{"compound": "AlMe3 adsorbed on TiN(111), with a full layer of O in the places of the next N, and H on one O in three", "system": "coverage 1.08 per nm², intact", "method": "r2SCAN+rVV10", "remark": "an idealized termination", "shortest Al(adsorbate)-O(surface) bond length [Å]": 1.91, "maximum change in Al–C bond length upon adsorption [Å]": 0.041}
{"compound": "AlF3-adsorbed α-cristobalite SiO2 (101) surface, 4.9 single silanol groups/nm²", "system": "coverage 0.61 per nm², intact", "method": "r2SCAN+rVV10", "shortest Al(adsorbate)-O(surface) bond length [Å]": 1.88, "min. d(H···F), H-bond with surface O-H as the donor [Å]": 1.75, "maximum change in Al–F bond length upon adsorption [Å]": 0.044}
{"compound": "AlHMe2 adsorbed on Si(100)-(2×1), with one OH and one H on each dimer, and every OH on the same side of the row", "system": "coverage 0.85 per nm², intact", "method": "r2SCAN+rVV10", "shortest Al(adsorbate)-O(surface) bond length [Å]": 1.93, "maximum change in Al–H bond length upon adsorption [Å]": 0.051, "maximum change in Al–C bond length upon adsorption [Å]": 0.018}
{"compound": "AlCl3 on the hydroxylated (0001) face of alpha-phase Al2O3 bearing 15.3 bridging OH nm⁻²", "system": "coverage 0.73 per nm², intact", "method": "r2SCAN+rVV10", "shortest Al(adsorbate)-O(surface) bond length [Å]": 1.82, "min. d(H···Cl), H-bond with surface O-H as the donor [Å]": 2.19, "maximum change in Al–Cl bond length upon adsorption [Å]": 0.087}
{"compound": "AlMe3 adsorbed on Si0.5Ge0.5(100), with OH on each dimer's Si and H on its Ge, on alternate sides of the row", "system": "coverage 0.82 per nm², intact", "method": "r2SCAN+rVV10", "remark": "one random arrangement of the alloy; at best metastable, as a reacted form is lower in r2SCAN+rVV10", "shortest Al(adsorbate)-O(surface) bond length [Å]": 1.97, "maximum change in Al–C bond length upon adsorption [Å]": 0.038}